When adsorbed NH2 on alpha-quartz SiO2(0001), 9.7 geminal SiOH/nm² (0.70 intact molecules per nm²) is calculated with r²SCAN+rVV10, the shortest donor-H-to-acceptor distance in O-H···N hydrogen bonds from the surface is 1.67 Å and the largest change in N-H bond length on adsorption is -0.005 Å. When an In atom (neighbours O at 2.11, 2.12, 2.14, 2.19, 2.23 and 2.52 Å; nearest metal Zn at 3.21 Å; 2.56 Å from the defect) at interstitial H (charge 0; as H on metal; nearest metals Zn at 1.8 Å, Zn at 2.1 Å, In at 2.6 Å, Zn at 2.8 Å and In at 3.1 Å) in amorphous InGaZnO4 (cooled at 3 K/ps) is calculated with r²SCAN (remark: a learned potential made the glass; the structure isn't a minimum in HSE06; this method's Ga and In couplings were 30 to 70% too small in two measured radicals; the isotropic part lacks core polarization; this form is never the stable one in HSE06), the Fermi contact term for ¹¹⁵In is -74.5 MHz, the ¹¹⁵In hyperfine interaction along the principal axis of weakest coupling is -72.6 MHz, the principal ¹¹⁵In hyperfine coupling constant of intermediate magnitude is -74.1 MHz and the ¹¹⁵In A-tensor principal value (largest by absolute value) is -76.9 MHz. When polar Pca2₁ orthorhombic HfO2 (0% biaxially strained (101) film, homogeneous polarization reversal along the T-phase path) is calculated with HSE06 on r²SCAN+rVV10 geometries (remark: not checked against measurements), the activation barrier for ferroelectric switching is 83.2 meV per formula unit.